At the rev-vdW-DF2 level, solid Ga(C9H11F6N2O)(Me)2 (C9H11F6N2O has SMILES CN(C)CCN=C(C=C([O-])C(F)(F)F)C(F)(F)F) (molecular crystal, space group P21/c, 4 formula units per primitive cell, hypothetical packing copied from the In analogue, an ordered model of a disordered crystal) shows a shortest intermolecular Ga-C contact of 3.90 Å.

At the r2SCAN meta-GGA level, monoclinic (P21/c) ZrO2 (clamped to the polar phase's (111) plane at -1% biaxial strain, in its own lowest orientation) (remark: not checked against measurements; the monoclinic phase is strongly distorted) shows a shortest edge of the pseudocubic cell of 5.090 Å, a middle edge of the pseudocubic cell of 5.194 Å and a longest edge of the pseudocubic cell of 5.406 Å.